First-principles data

compound; case; method; average Li–O bond length over 2 bonds to the defect Li [Å]
ZnO; complex formed by the Li interstitial and substitutional Cu on the Zn site (Li_i–Cu_Zn), Cs-symmetric defect, net charge 0; PBEsol at r2SCAN's lattice; 1.855